Calculated properties

Al-Lu compound Al$_2$Lu (Fd$\bar{3}$m), stoichiometric crystal
functional: RPBE + transition-state theory with r²SCAN vibrations
remark: the same calculation in r2SCAN missed its lab check on diffusion in compounds; a lower path may exist
E$_a$ of the net-transport (non-tracer) diffusivity of Lu at 300 °C: 2.49 eV
lg D of Lu at 100 °C, mass-transport diffusivity rather than tracer diffusivity, D in cm² s⁻¹: -35.5
lg D of Lu at 300 °C, mass-transport diffusivity rather than tracer diffusivity, D in cm² s⁻¹: -23.8
lg D of Lu at 400 °C, mass-transport diffusivity rather than tracer diffusivity, D in cm² s⁻¹: -20.6